Computed values

We ran HSE on CsNa2Bi (Pmmn) (-1.5% uniaxial strain along [010], other dimensions held) and found that its mean nearest-neighbour distance is 3.432 Å, its smallest first-neighbour distance of sodium is 3.216 Å and its largest Na–ligand distance in the first coordination shell is 3.283 Å.
We ran r²SCAN on TiNbF6 (Fm-3m) (remark: doubtful) and found that its mean nearest-neighbour distance is 1.974 Å.
We ran r²SCAN on tetragonal YTiGe (yttrium titanium germanide) (P4/nmm) (on the lattice of YZrGe) and found that its mean nearest-neighbour distance is 2.896 Å and its Ti-site bond length averaged over the 8 nearest neighbours is 2.889 Å.
We ran r2SCAN+D3(BJ) on tetradymite-type Bi2Te2Se (R-3m) (+5.4% shear strain between [11-20] and [1-100]) and found that its mean nearest-neighbour distance is 3.031 Å, its smallest first-neighbour distance of bismuth is 3.022 Å and its largest Bi–ligand distance in the first coordination shell is 3.119 Å.
We ran HSE on monoclinic Ga2S3 (Cc) (-1.5% uniaxial strain along [010]) (remark: doubtful: two programs disagree under PBEsol) and found that its mean nearest-neighbour distance is 2.248 Å, its smallest first-neighbour distance of gallium is 2.201 Å and its largest Ga–ligand distance in the first coordination shell is 2.334 Å.
When La2NiGa (Amm2) (on the lattice of La2PtGa) is calculated with GGA-PBEsol, the mean nearest-neighbour distance is 2.802 Å and the Ni-site bond length averaged over the 2 nearest neighbours is 2.533 Å.
We ran r²SCAN on orthorhombic CdSnSTe (Pmm2) (on the lattice of CdHgSTe) and found that its mean nearest-neighbour distance is 2.590 Å and its Sn-site bond length averaged over the 4 nearest neighbours is 2.811 Å.
We ran r²SCAN on tetragonal Pb2GeS2Se (I4/mmm) (on the lattice of Pb2SnS2Se) and found that its mean nearest-neighbour distance is 2.849 Å and its Ge-site bond length averaged over the 6 nearest neighbours is 2.909 Å.
We ran r²SCAN on tetragonal NiPdZn2As2 (nickel palladium zinc arsenide) (P-4m2) (+1.5% uniaxial strain along [100], other dimensions held) and found that its mean nearest-neighbour distance is 2.460 Å, its smallest first-neighbour distance of nickel is 2.419 Å and its largest Ni–ligand distance in the first coordination shell is 2.459 Å.
When cubic BaSi2 (barium silicide) (P4332) (+2.4% biaxial strain in the (001) plane, other dimensions held) is calculated with r²SCAN, the mean nearest-neighbour distance is 2.797 Å, the smallest first-neighbour distance of silicon is 2.486 Å and the largest Si–ligand distance in the first coordination shell is 2.499 Å.
We ran r²SCAN on tetragonal intermetallic Ti2VCu (P42/mmc) (on the lattice of Ti2VAu) and found that its mean nearest-neighbour distance is 2.545 Å and its Cu-site bond length averaged over the 12 nearest neighbours is 2.793 Å.
We ran r²SCAN on β-BeO (+2.4% biaxial strain in the (001) plane, other dimensions held) and found that its mean nearest-neighbour distance is 1.632 Å, its smallest first-neighbour distance of oxygen is 1.632 Å and its largest O–ligand distance in the first coordination shell is 1.706 Å.
We ran r²SCAN on orthorhombic Sc2S2Te (Immm) (+4.5% biaxial strain in the (100) plane, other dimensions held) and found that its mean nearest-neighbour distance is 2.652 Å, its smallest first-neighbour distance of sulfur is 2.570 Å and its largest S–ligand distance in the first coordination shell is 2.697 Å.
We ran r2SCAN+D3(BJ) on triclinic NbTe2Br2 (P-1) (on the lattice of NbSe2Br2) and found that its mean nearest-neighbour distance is 2.693 Å and its average Te-site bond length (first coordination sphere) is 2.637 Å.
We ran r²SCAN on MAX-phase V2CGe (+3.38% shear strain between [1-100] and [11-20]) and found that its mean nearest-neighbour distance is 2.162 Å, its smallest first-neighbour distance of vanadium is 2.016 Å and its largest V–ligand distance in the first coordination shell is 2.055 Å.
When Hg4CdSeTe4 (R3m) (+3.6% shear strain between [11-20] and [0001]) is calculated with r²SCAN, the mean nearest-neighbour distance is 2.790 Å, the smallest first-neighbour distance of tellurium is 2.821 Å and the largest Te–ligand distance in the first coordination shell is 2.854 Å.